- a-SiO2 in the dried state (surface concentration of free OH: 1.4/nm²) with Si sites that are strained and exposed, MoO2Cl2 adsorbed on a full inhibitor layer of (dimethylamino)trimethylsilane (bound by SiMe3(NMe2) → SiC3H9* + C2H6N*; 0.7 per nm²), 1.45 nm² surface unit cell, gas-phase pressure of 10 Pa: transition-state theory on r²SCAN+rVV10 (remark: not checked against measurements; one patch of a glass that a learned potential made; the slab has a lower form; with estimated vibrations) log₁₀ of the equilibrium fractional surface coverage of the undissociated molecule at 400 °C, reactions excluded -6.8